Calculated properties

CuAl<sub>2</sub> (I4/mcm, No. 140), titanium substitutional on aluminum; r2SCAN + defect scattering theory (remark: not checked against measurements); average residual resistivity per at.% over crystal directions, dilute limit: 11.2 μΩ cm per at.%; specific residual resistivity along the a axis (dilute limit): 11.9 μΩ cm per at.%; c-axis residual resistivity per atomic percent in the dilute limit: 9.71 μΩ cm per at.%